First-principles data

1. Ga-Zn-O in the amorphous phase, cation composition Ga:Zn = 2:1: DD-PBE0 (remark: a learned potential made the glass; larger cells give narrower gaps) calculated gap with band-tail states included 4.44 eV